DFT results

compound; symmetry; system; experimental value; method; remark; result
Pb2CGe; P3m1; -; -; DFT-PBE; -; "volumetric mass density 7.985 g/cc; ⟨d_NN⟩ 2.455 Å; lattice parameter a 4.105 Å; cell parameter along the c axis 7.113 Å; mean first-shell distance ⟨R⟩ for the Pb site 2.425 Å"
YAgCs2Cl6; Fm-3m; (001) biaxial strain, ε = -1%; -; DFT-PBEsol; -; "volumetric mass density 3.840 g/cc; ⟨d_NN⟩ 2.823 Å; smallest first-neighbour distance of chlorine 2.595 Å; largest Cl–ligand distance in the first coordination shell 2.728 Å; (001) out-of-plane strain 1.010 %"
K2MgNiF6; Fm-3m; at 5 GPa; -; DFT-PBE; -; "volumetric mass density 3.634 g/cc; ⟨d_NN⟩ 2.144 Å; average distance from the Ni site to its 4 nearest neighbors 2.004 Å"
TiTaGe2Si2; F222; -; -; DFT (r2SCAN); -; "volumetric mass density 7.910 g/cc; ⟨d_NN⟩ 2.573 Å; lattice parameter a 4.898 Å; cell length b 8.496 Å; cell parameter along the c axis 8.682 Å; average distance from the Ta site to its 10 nearest neighbors 2.747 Å"
CdCoFeCr; F-43m; -; -; DFT-PBEsol; -; "volumetric mass density 8.504 g/cc; ⟨d_NN⟩ 2.606 Å; lattice parameter a 6.019 Å; average distance from the Cd site to its 8 nearest neighbors 2.606 Å"
ordered SnS0.5Se0.5; Pmn2_1; -; -; rev-vdW-DF2; -; "volumetric mass density 5.579 g/cc; ⟨d_NN⟩ 2.716 Å; lattice parameter a 4.109 Å; cell length b 11.46 Å; cell parameter along the c axis 4.405 Å; average distance from the Sn site to its 3 nearest neighbors 2.746 Å"
Ga5SbSe2Te7; P3m1; -; -; r²SCAN+D3(BJ); -; "volumetric mass density 6.312 g/cc; ⟨d_NN⟩ 2.754 Å; lattice parameter a 3.970 Å; cell parameter along the c axis 29.33 Å; average distance from the Ga site to its 6 nearest neighbors 2.797 Å"
CdMnTe2; P4/mmm; -; -; DFT-PBE; not the ground state; "volumetric mass density 6.540 g/cc; ⟨d_NN⟩ 2.986 Å; lattice parameter a 4.222 Å; cell parameter along the c axis 6.018 Å; minimum pair distance r_min around Cd sites 2.986 Å"
tetragonal rutile VO2; -; -; density 4.65 g/cm³ (tetragonal, theoretical density), a = 4.54 Å (rutile, X-ray diffraction); DFT-PBEsol; -; "volumetric mass density 4.777 g/cc; ⟨d_NN⟩ 1.904 Å; lattice parameter a 4.536 Å; cell parameter along the c axis 2.803 Å; average distance from the V site to its 6 nearest neighbors 1.909 Å"
B2 NiAl; Pm-3m; -; density 5.86 g/cm³, a = 2.881 Å (B2); DFT-PBEsol; -; "volumetric mass density 6.061 g/cc; ⟨d_NN⟩ 2.480 Å; lattice parameter a 2.863 Å; average distance from the Al site to its 8 nearest neighbors 2.480 Å"
CsCl-type RbI; Pm-3m; (001) biaxial strain, ε = +1%; unstrained RbI (cubic, Fm-3m): density 3.55 g/cm³ (298 K); DFT-PBEsol; -; "volumetric mass density 4.208 g/cc; ⟨d_NN⟩ 3.790 Å; smallest first-neighbour distance of rubidium 3.790 Å; largest Rb–ligand distance in the first coordination shell 3.790 Å; (001) out-of-plane strain -0.350 %"
CoMo2; I4/mcm; -; -; DFT-PBEsol; -; "volumetric mass density 10.21 g/cc; ⟨d_NN⟩ 2.464 Å; lattice parameter a 5.876 Å; cell parameter along the c axis 4.728 Å; average distance from the Mo site to its 15 nearest neighbors 2.856 Å"
MnGaTe2I; P2/m; -; -; DFT (r2SCAN); -; "volumetric mass density 5.319 g/cc; ⟨d_NN⟩ 2.790 Å; lattice parameter a 4.543 Å; cell length b 8.005 Å; cell parameter along the c axis 8.807 Å; cell angle beta (conventional cell) 98.87 degrees"
otavite (CdCO3); R-3c; -; density 5.0265 g/cm³ (calcite type (otavite), 299 K, X-ray diffraction), a = 4.923, c = 16.287 Å (calcite type); DFT-PBE; -; "volumetric mass density 4.746 g/cc; ⟨d_NN⟩ 1.507 Å; lattice parameter a 5.013 Å; cell parameter along the c axis 16.63 Å; average distance from the Cd site to its 6 nearest neighbors 2.339 Å"
Bi3Ag4Sb; P-6m2; -; -; DFT-PBEsol; -; "volumetric mass density 10.07 g/cc; ⟨d_NN⟩ 2.848 Å; lattice parameter a 4.498 Å; cell parameter along the c axis 11.11 Å; average distance from the Ag site to its 8 nearest neighbors 2.903 Å"
TiOS; P-4m2; -; -; PBE+D3(BJ); -; "volumetric mass density 3.055 g/cc; ⟨d_NN⟩ 2.056 Å; lattice parameter a 3.363 Å; cell parameter along the c axis 9.223 Å; average distance from the Ti site to its 4 nearest neighbors 2.056 Å"